First-principles data

When matlockite-type SrFBr (P4/nmm) is calculated with DFT (PBE), the mean electron mass is 0.33 m_e.